First-principles data

Formula	Symmetry	System	Theory	Remark	Result
Ni2Al3	P-3m1	dissolved Fe, rich limits set by the pure elements or spontaneous vacancies, ignoring other compounds	r2SCAN meta-GGA	this method missed its lab check	Q (V_Al mechanism, equilibrium, Ni-rich, from the most stable site) 3.13 eV; activation energy for Al-vacancy-mediated diffusion at equilibrium under Al-rich conditions, referenced to the most stable site 5.85 eV
molybdenum	Im-3m	random substitution of molybdenum by silver, concentration of 3.0 per 100 host sites, no thermal vibrations, isotropic average	r2SCAN + Kubo-Greenwood on PBEsol geometries	-	ρ_res 20.9 μΩ cm; residual resistivity per unit defect concentration 7.0 μΩ cm per % of sites
single Sn-for-Si substitution 0.5 Å deep in the Si/Ti-terminated C54-TiSi2(131) slab	-	c > b > a cell setting	rev-vdW-DF2	this method missed its lab check on pure metals	energy to substitute tin for silicon, with solid α-tin and solid silicon as reservoirs 0.34 eV; energy of segregation from the corresponding site 4.6 Å deep to this site (negative if favorable) -0.95 eV
gas-phase dissociative ionization e⁻ + NbCl4(NHtBu) → NbCl3(NHtBu)⁺ + Cl + 2 e⁻	-	-	PBE0-D3(BJ)//ωB97X-D3(BJ)	not checked against measurements	E_th (thermochemical, 0 K) 9.93 eV
wurtzite gallium nitride	-	Na replacing Ga (NaGa), charge -2, C3v symmetry, local vibrational mode: the 3rd highest of 7, mostly of atoms other than the defect's Na, 2-fold degenerate	PBEsol at r2SCAN's lattice	may lie within the host's longitudinal optical band	harmonic frequency 745 cm^-1
disilicon dinitride oxide	Cmc21	F–B defect pair (FO–BSi), charge -1, spin 1/2, about C1 symmetry, nucleus: Si with 1 O at 1.63 Å and 3 N at 1.69 to 1.75 Å, 3.26 Å from the atom with the most spin	r2SCAN on HSE06 geometries	this charge is never the stable one	net unpaired spin inside the atomic Voronoi polyhedron 0.023 electrons
bare monoclinic HfO2(-111)	-	reaction Ta(NMe2)5 → Ta(NMe2)4* + NMe2* (dissociative adsorption), A = 1.31 nm² per surface cell	ωB97M-V//r2SCAN+rVV10	not checked against measurements	reactant adsorption energy (negative if bound) -2.51 eV; reaction energy relative to the separated reactants -2.36 eV; reaction energy ΔE, separated reactants → product, at the most favorable site found -3.96 eV
H-covered GaP(001)-2×2	-	neutral B atom on Ga's site, one hydrogen bonded to each dimer, in-plane cell area 1.18 nm²	r2SCAN+rVV10	-	average B–host bond length for B in the second atomic layer 2.06 Å; average boron–host bond distance in the fourth atomic layer 2.03 Å; mean B-host bond distance (B in the 6th atomic layer) 2.06 Å; mean length of the B atom's bonds to the host (in the eighth atomic layer) 2.06 Å; mean length of the B atom's bonds to the host (in the tenth atomic layer) 2.06 Å
hydroxylated α-Al2O3 (0001) with a bridging OH density of 15.3 nm⁻²	-	reaction O-H* + Zr(MeCp)2Me(OMe) → O-Zr(MeCp)2(OMe)* + CH4 (first ligand exchange), in-plane supercell area of 1.37 nm²	RPBE//r2SCAN+rVV10	not checked against measurements	E_ads before reaction (negative = bound) 0.48 eV; E(separated products) − E(separated reactants) 0.30 eV; energy of the adsorbed products relative to the separated reactants, prior to desorption 0.37 eV; desorption energy E_des of the gaseous product -0.07 eV
decomposition of SiCl2* to SiCl* + Cl* over silicon-terminated Mo3Si(110) with preadsorbed nitrogen (14.8 atoms/nm²)	-	in-plane cell area 1.35 nm²	RPBE//rev-vdW-DF2	the surface itself rearranges; the layer has a lower arrangement that the search missed; may include a further rebuilding of the surface	forward activation barrier from the adsorbed reactant 0.71 eV
dissociation of adsorbed CH3CH2OH into adsorbed CH3CHOH and H on CO-precovered Ru(0001) (9.8 CO per nm²)	-	in-plane cell area 1.02 nm²	harmonic transition-state theory on r2SCAN+rVV10//rev-vdW-DF2	the same calculation in rev-vdW-DF2 missed its lab check on clean surfaces' barriers; the barrier may be too high, as the path starts above the reactants' lowest state; any barrier to entering the layer is left out	log₁₀ of the reaction probability per gas-surface collision at 300 °C, without blocking by the layer -4.7
tantalum nitride	Fm-3m	random substitution of nitrogen by chlorine, c = 12.0/100 per lattice site, or 24% relative to N sites only	DFT (PBEsol)	the perfect host distorts too; the lattice partly rebuilt itself on relaxing; a cell changed shape, which a film might not allow; not fully relaxed	typical nearest-neighbour Cl–Cl separation 2.93 Å; typical d_NN(Cl→N) 2.87 Å; typical d_NN(Cl→Ta) 2.49 Å; typical nearest-neighbour N–N separation 2.87 Å; typical d_NN(N→Ta) 2.09 Å; typical nearest-neighbour Ta–Ta separation 2.76 Å
amorphous InGaZnO4 with 6.9 OH per nm²	-	band of the bend of OH bonded to two Zn (the lower in wavenumber of 2 such; one mode per cell) at the reacting site after the step O-H* + MoO2Cl2 → O-MoO2Cl* + HCl, 1.2 nm² cell	DFT (PBEsol)	not checked against measurements; one small patch, and a learned potential made the glass; the product may have lower forms	IR intensity per cell from the dynamic dipole normal to the surface 0.1 km/mol
the reaction Co(acac)3* → Co(acac)2* + acac* on Si-terminated CoSi2(111) precovered with 4.0 Si per nm²	-	1.49 nm² cell, acac: acetylacetonate	harmonic transition-state theory on RPBE//rev-vdW-DF2	DFT didn't follow the whole path; the reactant is unbound in this method, so this means little	log10 of the forward rate constant in s⁻¹ at 200 °C 10.6; log10 of the forward rate constant in s⁻¹ at 300 °C 10.9; log10 of the forward rate constant in s⁻¹ at 400 °C 11.1
amorphous multicomponent oxide with In, Ga and Zn cations in a mole ratio of 3:2:1	-	O atom (bonded to 2 In and 1 Ga; 2.82 Å from the defect) at interstitial H (charge -1; as a hydroxyl; nearest metals Ga at 2.3 Å, In at 2.3 Å, In at 2.6 Å, In at 2.9 Å and Ga at 2.9 Å)	r2SCAN meta-GGA	such values missed their lab check; a learned potential made the glass; it may ionize in a larger cell; metals trap two of the electrons, and in HSE06 such forms are almost never as stable as charge +1	¹⁷O quadrupolar coupling constant C_Q 5.75 MHz; electric field gradient asymmetry parameter 0.54
the transition state of the gas-phase protolysis NbF2I3 + HI → NbFI4 + HF	-	singlet path	ωB97X-D3(BJ)	-	absolute frequency of the imaginary mode 855 cm^-1; net charge of the first reactant fragment from Hirshfeld population analysis -0.04 e